First-principles data

PET-OMat-S (machine-learned potential) predicts that zincblende cadmium telluride (strained +4.5% in shear between [001] and [110]) has an energy relative to the unstrained cell of 4.234 meV/atom and a shear stress of 0.849 GPa.
LDA predicts that tetragonal YOF [P4/nmm] (+3% shear strain between [110] and [001]) has an energy relative to the unstrained cell of 1.566 meV/atom and a shear stress of 1.313 GPa.
r²SCAN predicts that B2 PdAl [Pm-3m] (+2.4% biaxial strain in the (001) plane) (remark: doubtful: the k-mesh, or the interpolation on it, may be too coarse) has an energy relative to the unstrained cell of 5.779 meV/atom and a mean in-plane stress, positive in tension of 3.761 GPa.
r2SCAN+D3(BJ)-ATM predicts that TaRb<sub>2</sub>FrO<sub>4</sub> [I-42m] ((001) in-plane biaxial strain of -2%) has an energy relative to the unstrained cell of 2.637 meV/atom and a mean in-plane stress, positive in tension of -0.823 GPa.
PET-MAD-S 1.6 (machine-learned potential) predicts that AlGa<sub>3</sub>As<sub>2</sub>Sb<sub>2</sub> [P3m1] (-3% (11-20) biaxial strain, out-of-plane dimension fixed) has an energy relative to the unstrained cell of 22.37 meV/atom and a mean in-plane stress, positive in tension of -4.934 GPa.
WC gives calcium fluoride (CaF<sub>2</sub>) [Fm-3m] (-2% [110] uniaxial strain) an energy relative to the unstrained cell of 1.682 meV/atom and a uniaxial stress, positive in tension of -2.010 GPa.
r2SCAN+rVV10 predicts that TiPbSc<sub>2</sub>O<sub>6</sub> [R3] ((0001) in-plane biaxial strain of +1.2%) has an energy relative to the unstrained cell of 3.609 meV/atom and a mean in-plane stress, positive in tension of 3.883 GPa.
LDA gives AlGaB<sub>2</sub>P<sub>4</sub> [Pm] ((100) in-plane biaxial strain of -2.4%) an energy relative to the unstrained cell of 16.25 meV/atom and a mean in-plane stress, positive in tension of -7.274 GPa.
GGA-PBEsol predicts that Al<sub>2</sub>GaYN<sub>4</sub> [Pmm2] (+1.2% [010] uniaxial strain) has an energy relative to the unstrained cell of 0.622 meV/atom and a uniaxial stress, positive in tension of 1.339 GPa.
GGA-PBEsol gives ZnCdMgO<sub>3</sub> [P3m1] (-1.5% (0001) biaxial strain, out-of-plane dimension fixed) an energy relative to the unstrained cell of 5.106 meV/atom and a mean in-plane stress, positive in tension of -4.034 GPa.
r2SCAN+D4 predicts that Ga5Al2As4Sb3 [R3m] (-1.5% biaxial strain in the (10-10) plane) has an energy relative to the unstrained cell of 4.933 meV/atom and a mean in-plane stress, positive in tension of -2.140 GPa.
rVV10 gives MgSnSe<sub>2</sub> [P6<sub>3</sub>mc] (uniaxial strain ∥ [1-100]: +1.6%, transverse dimensions constant) an energy relative to the unstrained cell of 1.183 meV/atom and a uniaxial stress, positive in tension of 0.802 GPa.
r2SCAN+rVV10 gives BiLu<sub>2</sub>AsO<sub>8</sub> [C2] ((001) in-plane biaxial strain of +1.2%) (remark: doubtful: the cells may differ in a second way, such as a distortion that only some of them made, so their differences needn't come from the stated change) an energy relative to the unstrained cell of 1.150 meV/atom and a mean in-plane stress, positive in tension of 1.611 GPa.
GGA-PBEsol predicts that magnesium sulfate (MgSO<sub>4</sub>) [I-4] (+0.5% [001] uniaxial strain) has an energy relative to the unstrained cell of 0.001 meV/atom and a uniaxial stress, positive in tension of 0.079 GPa.
r²SCAN gives indium phosphate (InPO<sub>4</sub>) [Cmmm] (strained +3.6% in shear between [010] and [100]) an energy relative to the unstrained cell of 1.833 meV/atom and a shear stress of 1.706 GPa.
r2SCAN+SOC gives Rb2BiSbO4 [C2] (+3% uniaxial strain along [100], other dimensions held) an energy relative to the unstrained cell of 2.754 meV/atom and a uniaxial stress, positive in tension of 1.337 GPa.
r²SCAN gives SnPb<sub>3</sub>STe<sub>3</sub> [R3m] (uniaxial strain ∥ [0001]: +2%, transverse dimensions constant) an energy relative to the unstrained cell of 1.040 meV/atom and a uniaxial stress, positive in tension of 0.595 GPa.
PET-OMat-S (machine-learned potential) gives A15 IrMo<sub>3</sub> (+1% [111] uniaxial strain) an energy relative to the unstrained cell of 0.916 meV/atom and a uniaxial stress, positive in tension of 1.845 GPa.
GGA-PBEsol predicts that Zn<sub>2</sub>SSe [P-4m2] ((001) in-plane biaxial strain of +0.8%) has an energy relative to the unstrained cell of 0.698 meV/atom and a mean in-plane stress, positive in tension of 0.670 GPa.
PET-OMat-S (machine-learned potential) gives MnBeZn2O4 [I-42m] (-1.6% uniaxial strain along [110]) an energy relative to the unstrained cell of 1.091 meV/atom and a uniaxial stress, positive in tension of -1.976 GPa.
MACE-MPA-0 (machine-learned potential) predicts that NbCrN [P4/nmm] (+2% uniaxial strain along [001]) has an energy relative to the unstrained cell of 3.015 meV/atom and a uniaxial stress, positive in tension of 4.871 GPa.
PET-OMat-S (machine-learned potential) gives GdTeSe<sub>2</sub>O [P4/nmm] (strained +2.4% in shear between [100] and [001]) an energy relative to the unstrained cell of 0.687 meV/atom and a shear stress of 0.399 GPa.
HSE gives Heusler Fe<sub>2</sub>MnSi ((110) in-plane biaxial strain of +1.6%) (remark: doubtful) an energy relative to the unstrained cell of -93.28 meV/atom and a mean in-plane stress, positive in tension of -6.361 GPa.
SevenNet-0 (machine-learned potential) gives PtMn<sub>2</sub>Ge [P4/mmm] (-1.2% [100] uniaxial strain) an energy relative to the unstrained cell of 0.458 meV/atom and a uniaxial stress, positive in tension of -0.824 GPa.